Calculated properties

At the rev-vdW-DF2 level, the reaction SiF2N(CH3)2* → N(CH3)2* + SiF2* on Si-terminated Mo5Si3(110) shows a d(N–Si) at the transition state for the bond being cleaved of 2.89 angstrom, a ν_imag of the transition state (magnitude, slab frozen) of 137 cm^-1, a net charge on the adsorbate at the saddle point (Bader partitioning) of -0.77 e and a ZPE(TS) − ZPE(reactant state) of -0.07 eV.